First-principles data

The reaction [C6H5S]* + MoCl5 → Cl* + [C6H5S]MoCl4 at a full inhibitor layer of benzenethiol (bound by PhSH + NH2* → C6H5S* + NH3; 3.4 per nm²), less one molecule per cell, on a-Si$_{3}$N$_{4}$ slab terminated by NH$_{2}$ (4.3 nm⁻²) and NH (4.3 nm⁻²) (supercell area 1.16 nm², p$_{gas}$ = 10 Pa) was studied in transition-state theory on optB88-vdW//r2SCAN+rVV10 (remark: not checked against measurements; from a constrained structure, not a true saddle; its edge-sharing tetrahedra may be unusually reactive; its electronic state is in doubt; one patch of a glass that a learned potential made; the slab has a lower form; with estimated vibrations), where its log10(r$_{net}$ / s⁻¹) per site at 250 °C, competing reactions neglected equals -9.8, its log10(r$_{net}$ / s⁻¹) per site at 400 °C, competing reactions neglected equals -8.1 and its log10(r$_{net}$ / s⁻¹) per site at 550 °C, competing reactions neglected equals -7.0.